Relaxed structures from a DFT study of these cases:
- As in place of one Si atom in the top plane of the Si-terminated ZrSi2(021) surface; axes c < a < b
- As in place of one Si atom 0.4 Å below the Si-terminated ZrSi2(021) surface; axes c < a < b
- As in place of one Si atom 5.3 Å below the Si-terminated ZrSi2(021) surface; axes c < a < b
- As in place of one Si atom 5.6 Å below the Si-terminated ZrSi2(021) surface; axes c < a < b

They can include metastable forms, forms that only their symmetry keeps from distorting, and reference structures, such as a clean host or a free molecule. Many lattices were held, and may come from another functional. Learned potentials proposed many of the starting structures, and made any amorphous part.

A slab (1 As, 31 Si and 16 Zr atoms), relaxed in rev-vdW-DF2 with the first 16 atoms held:
48
Lattice="8.4584 0 0 -1.6152 7.2137 0 0 0 25.7" pbc="T T F"
Si 7.926 1.775 5.5
Si 7.119 5.381 5.5
Si 4.59 1.028 5.852
Si 3.782 4.634 5.852
Zr 1.922 0.43 6.544
Zr 1.115 4.037 6.544
Zr 6.049 3.248 6.8
Zr 5.241 6.855 6.8
Si 3.381 2.651 7.493
Si 2.574 6.258 7.493
Si 0.045 1.904 7.844
Si -0.763 5.511 7.844
Si 6.331 1.417 8.789
Si 5.524 5.024 8.789
Si 2.995 0.67 9.141
Si 2.187 4.277 9.141
Zr 0.327 0.074 9.843
Zr -0.481 3.68 9.842
Zr 4.46 2.893 10.146
Zr 3.652 6.502 10.145
Si 1.8 2.298 10.794
Si 0.992 5.907 10.793
Si 6.896 1.547 11.131
Si 6.091 5.155 11.131
Si 4.764 1.069 12.146
Si 3.958 4.677 12.139
Si 0.586 3.921 12.449
Si 1.393 0.314 12.457
Zr 6.381 3.327 13.109
Zr 5.575 6.933 13.111
Zr 2.876 2.549 13.414
Zr 2.068 6.141 13.413
Si 0.196 1.947 14.075
Si -0.61 5.544 14.075
Si 5.399 1.216 14.519
Si 4.588 4.821 14.502
Si 3.189 0.717 15.391
Si 2.411 4.332 15.4
Si 7.397 3.555 15.826
Si 6.6 7.163 15.807
Zr 4.713 2.965 16.473
Zr 3.915 6.558 16.47
Zr 1.27 2.189 16.615
Zr 0.467 5.779 16.62
Si 7.144 1.592 17.335
Si 6.323 5.203 17.326
Si 2.616 4.38 17.735
As 3.448 0.779 17.795

A slab (1 As, 31 Si and 16 Zr atoms), relaxed in rev-vdW-DF2 with the first 16 atoms held:
48
Lattice="8.4584 0 0 -1.6152 7.2137 0 0 0 25.7" pbc="T T F"
Si 7.926 1.775 5.5
Si 7.119 5.381 5.5
Si 4.59 1.028 5.852
Si 3.782 4.634 5.852
Zr 1.922 0.43 6.544
Zr 1.115 4.037 6.544
Zr 6.049 3.248 6.8
Zr 5.241 6.855 6.8
Si 3.381 2.651 7.493
Si 2.574 6.258 7.493
Si 0.045 1.904 7.844
Si -0.763 5.511 7.844
Si 6.331 1.417 8.789
Si 5.524 5.024 8.789
Si 2.995 0.67 9.141
Si 2.187 4.277 9.141
Zr 0.325 0.073 9.845
Zr -0.482 3.68 9.845
Zr 4.46 2.895 10.144
Zr 3.655 6.499 10.142
Si 1.798 2.299 10.794
Si 0.993 5.906 10.789
Si 6.899 1.547 11.134
Si 6.092 5.153 11.135
Si 4.759 1.067 12.128
Si 3.959 4.675 12.135
Si 1.391 0.314 12.456
Si 0.584 3.918 12.455
Zr 6.383 3.322 13.121
Zr 5.572 6.935 13.122
Zr 2.873 2.54 13.41
Zr 2.068 6.146 13.406
Si 0.202 1.941 14.083
Si -0.601 5.55 14.069
Si 5.355 1.207 14.484
Si 4.567 4.812 14.506
Si 3.2 0.719 15.404
Si 2.389 4.324 15.396
Si 7.403 3.569 15.797
Si 6.605 7.148 15.793
Zr 4.709 2.952 16.474
Zr 3.9 6.563 16.463
Zr 1.272 2.18 16.63
Zr 0.462 5.784 16.64
Si 6.316 5.197 17.328
As 7.111 1.59 17.428
Si 3.414 0.774 17.742
Si 2.617 4.374 17.728

A slab (1 As, 31 Si and 16 Zr atoms), relaxed in rev-vdW-DF2 with the first 16 atoms held:
48
Lattice="8.4584 0 0 -1.6152 7.2137 0 0 0 25.7" pbc="T T F"
Si 7.926 1.775 5.5
Si 7.119 5.381 5.5
Si 4.59 1.028 5.852
Si 3.782 4.634 5.852
Zr 1.922 0.43 6.544
Zr 1.115 4.037 6.544
Zr 6.049 3.248 6.8
Zr 5.241 6.855 6.8
Si 3.381 2.651 7.493
Si 2.574 6.258 7.493
Si 0.045 1.904 7.844
Si -0.763 5.511 7.844
Si 6.331 1.417 8.789
Si 5.524 5.024 8.789
Si 2.995 0.67 9.141
Si 2.187 4.277 9.141
Zr -0.489 3.68 9.849
Zr 0.332 0.074 9.857
Zr 4.461 2.892 10.158
Zr 3.649 6.501 10.155
Si 1.808 2.352 10.756
Si 1.022 5.862 10.758
Si 6.883 1.546 11.135
Si 6.07 5.145 11.135
Si 4.775 1.067 12.165
Si 3.949 4.677 12.163
As 1.384 0.311 12.482
Si 0.578 3.918 12.467
Zr 6.372 3.324 13.127
Zr 5.577 6.931 13.132
Zr 2.855 2.536 13.423
Zr 2.043 6.142 13.424
Si 0.153 1.995 14.158
Si -0.628 5.48 14.157
Si 5.399 1.212 14.531
Si 4.589 4.819 14.531
Si 3.22 0.722 15.432
Si 2.401 4.325 15.415
Si 6.596 7.16 15.837
Si 7.388 3.549 15.885
Zr 4.693 2.95 16.486
Zr 3.888 6.554 16.482
Zr 1.274 2.173 16.668
Zr 0.465 5.787 16.665
Si 7.121 1.569 17.369
Si 6.307 5.214 17.37
Si 3.424 0.766 17.767
Si 2.61 4.374 17.752

A slab (1 As, 31 Si and 16 Zr atoms), relaxed in rev-vdW-DF2 with the first 16 atoms held:
48
Lattice="8.4584 0 0 -1.6152 7.2137 0 0 0 25.7" pbc="T T F"
Si 7.926 1.775 5.5
Si 7.119 5.381 5.5
Si 4.59 1.028 5.852
Si 3.782 4.634 5.852
Zr 1.922 0.43 6.544
Zr 1.115 4.037 6.544
Zr 6.049 3.248 6.8
Zr 5.241 6.855 6.8
Si 3.381 2.651 7.493
Si 2.574 6.258 7.493
Si 0.045 1.904 7.844
Si -0.763 5.511 7.844
Si 6.331 1.417 8.789
Si 5.524 5.024 8.789
Si 2.995 0.67 9.141
Si 2.187 4.277 9.141
Zr 0.33 0.065 9.839
Zr -0.477 3.69 9.842
Zr 4.457 2.89 10.145
Zr 3.65 6.503 10.146
Si 1.793 2.299 10.792
Si 0.99 5.904 10.792
Si 6.99 1.568 11.139
Si 6.086 5.152 11.134
Si 3.955 4.676 12.143
As 4.77 1.071 12.172
Si 1.388 0.309 12.457
Si 0.585 3.925 12.463
Zr 6.39 3.326 13.121
Zr 5.582 6.937 13.118
Zr 2.861 2.549 13.416
Zr 2.055 6.137 13.418
Si 0.214 1.945 14.081
Si -0.605 5.55 14.089
Si 4.588 4.821 14.518
Si 5.631 1.265 14.706
Si 3.309 0.745 15.401
Si 2.412 4.331 15.417
Si 7.428 3.571 15.836
Si 6.623 7.159 15.835
Zr 4.709 2.982 16.505
Zr 3.91 6.537 16.508
Zr 1.288 2.172 16.621
Zr 0.486 5.803 16.637
Si 7.131 1.593 17.342
Si 6.348 5.204 17.358
Si 3.42 0.775 17.747
Si 2.601 4.37 17.758
